1. SrRhTeO<sub>6</sub> (space group No. 149): r2SCAN rms displacement of O along c at 298 K 0.094 Å, rms displacement of O perpendicular to c at 298 K 0.087 Å
2. Mg5AgAu2In2 (space group P4/mbm), 197Au Mössbauer spectrum: r2SCAN ΔE<sub>Q</sub>(Au) 0.55 mm/s, zz component of the Au electric-field-gradient tensor in its principal axis system 4.70 ×10²¹ V/m², gold electric field gradient (EFG) asymmetry parameter 0.85
3. iron tungsten nitride FeWN<sub>2</sub> (space group No. 194): r2SCAN maximum ρλ over the transport axes 467 ×10⁻¹⁶ Ω m²
4. Sr5Bi2As (space group Pnma): r2SCAN+rVV10 computed min. direct gap 0.75 eV, computed E<sub>g</sub> (with SOC) 0.67 eV
5. Sr2IrBiN (space group P4/mmm): r2SCAN+rVV10 abs(C<sub>Q</sub>) for Ir 1129 MHz, highest zero-field quadrupole resonance frequency of the Ir nuclei 564 MHz
6. intermetallic La<sub>3</sub>TiBi<sub>5</sub> (space group No. 193): r2SCAN+rVV10 C* 4
7. V2Fe2Co2GaAl (space group P-4m2): r2SCAN with spin–orbit coupling anisotropy constant K 0.0033 MJ/m³, magneto-crystalline anisotropy energy E<sub>MCA</sub> 0.0005 meV per magnetic atom
8. KLiYF5 (space group P21/c), interstitial F, in the growth that favours it most: r2SCAN with HSE06 band edges defect formation energy at the valence band maximum (q = +1) 0.84 eV
9. Pnma Bi2S3(100) on I-42m Cu2HgGeS4(001): r2SCAN+rVV10 with HSE06 band edges (remark: this method missed its lab check) ΔE<sub>c</sub> (Bi<sub>2</sub>S<sub>3</sub> relative to Cu<sub>2</sub>HgGeS<sub>4</sub>) -0.73 eV
10. intermetallic Co<sub>4</sub>Ni<sub>2</sub>Rh<sub>3</sub> (space group No. 12): r2SCAN with spin–orbit coupling anisotropy constant K 0.31 MJ/m³, magneto-crystalline anisotropy energy E<sub>MCA</sub> 0.035 meV per magnetic atom, magnetic anisotropy field H<sub>K</sub> 0.60 T, hardness parameter κ 0.48, upper limit of the energy product 334 kJ/m³
11. Ag<sub>2</sub>Te<sub>4</sub>O<sub>11</sub> (space group No. 2), conduction electrons: r2SCAN with spin–orbit coupling highest power factor normalised by the relaxation time at 300 K with a Seebeck coefficient of magnitude no less than 100 microvolts per K 8.6 ×10¹⁰ W/(m K² s)
12. lanthanum zinc iodide La<sub>2</sub>Zn<sub>2</sub>I (space group No. 166): r2SCAN+rVV10 total DOS at the Fermi energy calculated with SOC 0.30 per eV per atom